Calculations on monolayer CuSbP$_{2}$S$_{6}$ in the CuInP$_{2}$S$_{6}$ structure (in a form with the mobile ion in the middle plane, moved towards the phosphorus, on the polar form's lattice) with PBEsol (remark: not checked against measurements) yield an energy measured from the polar state of 181.36 meV per 10-atom cell.

With r2SCAN, we obtain for monolayer CuInP$_{2}$Se$_{6}$ in the CuInP$_{2}$S$_{6}$ structure (-4% in-plane biaxial strain, no polar off-centering, same unit cell as the polar structure) (remark: not checked against measurements) an energy measured from the polar state of 10.41 meV per 10-atom cell.

With PBEsol, we obtain for monolayer AgAlP$_{2}$Se$_{6}$ in the CuInP$_{2}$S$_{6}$ structure (with the ferroelectric distortion removed, cell fully relaxed) (remark: not checked against measurements; it has no polar well) an energy measured from the polar state of 0.0 meV per 10-atom cell.

With r2SCAN, we obtain for monolayer CuBiP$_{2}$Se$_{6}$ in the CuInP$_{2}$S$_{6}$ structure (with the ferroelectric distortion removed, cell fully relaxed) (remark: not checked against measurements) an energy measured from the polar state of 150.92 meV per 10-atom cell.